Simulation summary

| Crystal | Symmetry | Case | Theory | Remark | Result |
|---|---|---|---|---|---|
| Co₃O₄Sr | #65 | - | r2SCAN-L | - | mean density of states in a window of roughly ±0.2 eV centred on E_F 0.775 states/eV per atom; degree of spin polarisation around E_F -99.54 %; maximum local spin moment 2.212 Bohr magnetons |
| Cs₂F₆Tc | #164 | strained +0.75% in shear between [11̄00] and [0001] | r2SCAN-L | doubtful: the average over energy may be far from the value at the Fermi level itself, and can even change the other way | mean density of states in a window of roughly ±0.2 eV centred on E_F 1.829 states/eV per atom |
| BiIMg₂ | #123 | - | GGA-PBEsol | - | mean density of states in a window of roughly ±0.2 eV centred on E_F 0.324 states/eV per atom; ⟨v_F⟩ 5.400 10⁵ m/s; elastic stiffness coefficient c11 40.44 GPa; elastic stiffness coefficient c12 51.18 GPa; elastic stiffness coefficient c13 16.91 GPa; elastic stiffness coefficient c33 86.84 GPa |
| L12 TiPd3 | Pm-3m | -2% biaxial strain in the (111) plane | HSEsol | - | mean density of states in a window of roughly ±0.2 eV centred on E_F 0.254 states/eV per atom; ⟨v_F⟩ 3.879 10⁵ m/s |
| CoPd₂Si₄Ti₂ | #164 | uniaxial strain ε = +1.6% along [112̄0] | r²SCAN | - | mean density of states in a window of roughly ±0.2 eV centred on E_F 0.594 states/eV per atom; ΔE vs. the undeformed cell 1.709 meV/atom; tension-positive uniaxial stress 2.110 GPa |
| Sr2Zn3Al5 | P-4m2 | - | r²SCAN | doubtful | mean density of states in a window of roughly ±0.2 eV centred on E_F 0.325 states/eV per atom |
| AuRhSnTi | #216 | with the lattice vectors of TiRhCuSn | r²SCAN | - | mean density of states in a window of roughly ±0.2 eV centred on E_F 0.626 states/eV per atom; ⟨v_F⟩ 3.417 10⁵ m/s |
| ZrRu8 | I4/mmm | - | GGA-PBEsol | - | mean density of states in a window of roughly ±0.2 eV centred on E_F 1.095 states/eV per atom |